{"formula": "orthorhombic RaBaSiS4", "sg": "Pnma, #62", "xc": "r²SCAN+rVV10", "E_f [eV per atom]": -1.88}
{"formula": "orthorhombic NaGdTi2O6", "sg": "Pmn21, #31", "xc": "r²SCAN", "remark": "the magnetic order is undecided", "maximum local magnetic moment [Bohr magnetons]": 6.87, "magnetization [T]": 0.73, "FM stabilisation energy against the most favourable competing order [meV per magnetic atom]": 0.0}
{"formula": "hexagonal TiTaBe2B2", "sg": "P63/mmc, #194", "xc": "r²SCAN", "E_f [eV per atom]": -0.67}
{"formula": "trigonal Na2MgFeH6", "sg": "P-3m1, #164", "xc": "r²SCAN", "E_f [eV per atom]": -0.27}
{"formula": "CsKPt3Se4", "sg": "C2/c", "xc": "HSE", "calculated minimum vertical gap between the valence and conduction bands [eV]": 2.25}
{"formula": "Li2Ba6Cd2S9", "sg": "P3m1", "xc": "r²SCAN+rVV10", "E_f [eV per atom]": -1.89}
{"formula": "tetragonal Ca5CdSi2", "sg": "I4/mcm, #140", "xc": "r²SCAN", "net magnetic moment μ [μB per atom]": 0.00}
{"formula": "MnAlSb2O6", "sg": "P-1", "xc": "r²SCAN+rVV10", "maximum local magnetic moment [Bohr magnetons]": 3.20, "magnetization [T]": 0.00, "FM stabilisation energy against the most favourable competing order [meV per magnetic atom]": -26}
{"formula": "tetragonal Nb3Mn8Zn2Al3", "sg": "I4/mmm, #139", "xc": "r²SCAN", "crystallographic density Dx [g/cm3]": 6.52, "crystal binding energy relative to isolated atoms [eV per atom]": 3.85, "density of states at the Fermi level [per eV per atom]": 0.601}
{"formula": "orthorhombic HfCl3", "sg": "Pmmn, #59", "xc": "HSE", "calculated band gap [eV]": 0.79}
{"formula": "cubic SrMnO3", "sg": "Pm-3m, #221", "xc": "r²SCAN", "shear modulus of elasticity [GPa]": 127, "Young's modulus E [GPa]": 313}
{"formula": "triclinic KNaMoO4", "sg": "P1, #1", "xc": "r²SCAN", "bulk modulus [GPa]": 33}
{"formula": "hexagonal BaSe", "sg": "P63/mmc, #194", "experiment": "BaSe (phase not stated): smallest direct gap = 3.66 eV (2 K, at X)", "xc": "HSE", "calculated minimum vertical gap between the valence and conduction bands [eV]": 3.30}
{"formula": "TcMnAs", "sg": "P4/nmm", "xc": "r²SCAN", "crystallographic density Dx [g/cm3]": 7.86, "crystal binding energy relative to isolated atoms [eV per atom]": 4.40, "density of states at the Fermi level [per eV per atom]": 0.38}
{"formula": "tetragonal Ta2Fe", "sg": "I4/mcm, #140", "case": "no spin", "xc": "r²SCAN", "crystallographic density Dx [g/cm3]": 14.96, "crystal binding energy relative to isolated atoms [eV per atom]": 6.82, "density of states at the Fermi level [per eV per atom]": 0.81}
{"formula": "orthorhombic Rb2MnCl5", "sg": "Cmcm, #63", "xc": "PBEsol+DMFT at 600 K, paramagnetic", "largest equal-time local moment ⟨m_z²⟩^(1/2) from dynamical mean-field theory (DMFT) [Bohr magnetons]": 4.13, "largest screened local moment along one axis from paramagnetic DMFT [Bohr magnetons]": 4.0, "Eg (DMFT, paramagnetic) [eV]": 1.4}